PBE predicts that a neutral Ti vacancy in B2 FeTi (32-atom supercell) has a mean outward relaxation of the nearest neighbours around the defect of 0.039 Å and a maximum host-atom displacement of 0.097 Å.
r2SCAN predicts that a neutral Cu vacancy in AgAlCu (Imm2) (27-atom supercell) has a mean outward relaxation of the nearest neighbours around the defect of -0.023 Å and a maximum host-atom displacement of 0.237 Å.
PBE gives a neutral Cl vacancy in cubic Ca3Cl3P (28-atom supercell) a mean outward relaxation of the nearest neighbours around the defect of -0.004 Å and a maximum host-atom displacement of 0.009 Å.
LDA gives a neutral Zn-on-Pd antisite (site 2 of 2) in ordered Pd3Zn0.5Hg0.5 (P-6m2) (24-atom supercell) a mean outward relaxation of the nearest neighbours around the defect of -0.019 Å and a maximum host-atom displacement of 0.119 Å.
PBE+D3(BJ) predicts that a neutral Se vacancy (site 3 of 7) in ordered GaSe0.875S0.125 (P3m1) (48-atom supercell) has a mean outward relaxation of the nearest neighbours around the defect of -0.388 Å and a maximum host-atom displacement of 0.389 Å.
r2SCAN predicts that a neutral Zr vacancy in IrZr2 (I4/mcm) (24-atom supercell) has a mean outward relaxation of the nearest neighbours around the defect of -0.001 Å and a maximum host-atom displacement of 0.215 Å.
PBEsol predicts that a neutral Ti vacancy in rutile (O2Ti) (24-atom supercell) has a mean outward relaxation of the nearest neighbours around the defect of 0.154 Å and a maximum host-atom displacement of 0.222 Å.
PBEsol gives a neutral Zn-on-Cd antisite (site 3 of 3) in Cd3S5SeZn3 (P3m1) (36-atom supercell) a mean outward relaxation of the nearest neighbours around the defect of -0.162 Å and a maximum host-atom displacement of 0.174 Å.
r2SCAN predicts that a neutral Si vacancy in FeB-type HfSi (Pnma) (32-atom cell) has a mean outward relaxation of the nearest neighbours around the defect of -0.021 Å and a maximum host-atom displacement of 0.102 Å.
PBE gives a neutral As vacancy in AsIn3P2 (I-4m2) (30-atom supercell) a mean outward relaxation of the nearest neighbours around the defect of -0.329 Å and a maximum host-atom displacement of 0.403 Å.
PBEsol predicts that a neutral Ni vacancy in ZnNi3O4 (R-3m) (32-atom cell) has a mean outward relaxation of the nearest neighbours around the defect of 0.178 Å and a maximum host-atom displacement of 0.216 Å.
PBEsol gives a neutral Nb vacancy in high-temperature tetragonal NbO5P (28-atom supercell) a mean outward relaxation of the nearest neighbours around the defect of 0.037 Å and a maximum host-atom displacement of 0.193 Å.
PBEsol predicts that a neutral Si vacancy in GeSiTi (P2/c) (24-atom supercell) has a mean outward relaxation of the nearest neighbours around the defect of -0.035 Å and a maximum host-atom displacement of 0.191 Å.
PBE gives a neutral Ge vacancy (site 4 of 7) in ordered Ge0.7Si0.3 (R3m) (30-atom supercell) a mean outward relaxation of the nearest neighbours around the defect of -0.363 Å and a maximum host-atom displacement of 0.441 Å.
PBEsol predicts that a neutral Ga-on-Al antisite in Ga2AlN3 (Imm2) (30-atom cell) has a mean outward relaxation of the nearest neighbours around the defect of 0.048 Å and a maximum host-atom displacement of 0.049 Å.
PBE predicts that a neutral Sn-on-Ge antisite (site 4 of 5) in ordered Sn0.375Ge0.625 (P3m1) (32-atom supercell) has a mean outward relaxation of the nearest neighbours around the defect of 0.105 Å and a maximum host-atom displacement of 0.121 Å.
PBE gives a neutral Br vacancy in rock-salt AgBr (Fm-3m) (32-atom cell) a mean outward relaxation of the nearest neighbours around the defect of -0.038 Å and a maximum host-atom displacement of 0.312 Å.
r2SCAN gives a neutral Ta vacancy in NTaV (P4/nmm) (24-atom supercell) a mean outward relaxation of the nearest neighbours around the defect of 0.075 Å and a maximum host-atom displacement of 0.169 Å.
r2SCAN gives a neutral Sb-on-Al antisite (site 4 of 4) in Al2GaSb3 (P3m1) (36-atom supercell) a mean outward relaxation of the nearest neighbours around the defect of 0.265 Å and a maximum host-atom displacement of 0.314 Å.
PBEsol predicts that a neutral Al-on-As antisite (next to 1 Ga and 3 In) in AlAs4GaIn2 (R3m) (32-atom supercell) has a mean outward relaxation of the nearest neighbours around the defect of 0.030 Å and a maximum host-atom displacement of 0.090 Å.
PBEsol gives a neutral Ag-on-Cu antisite in AgCu2Sn (Cmcm) (32-atom supercell) a mean outward relaxation of the nearest neighbours around the defect of 0.040 Å and a maximum host-atom displacement of 0.083 Å.
PBEsol predicts that a neutral Nb vacancy in NbO4Y (P2/c) (24-atom supercell) has a mean outward relaxation of the nearest neighbours around the defect of 0.238 Å and a maximum host-atom displacement of 0.641 Å.
LDA gives a neutral Pt vacancy (next to 4 La, 4 Pd and 4 Pt) in La2Pt3Pd3 (P-4m2) (32-atom cell) a mean outward relaxation of the nearest neighbours around the defect of -0.011 Å and a maximum host-atom displacement of 0.085 Å.
LDA gives a neutral Si vacancy (next to 2 Pd and 4 Pt) in GePdPtSi (Pm) (32-atom supercell) a mean outward relaxation of the nearest neighbours around the defect of 0.048 Å and a maximum host-atom displacement of 0.157 Å.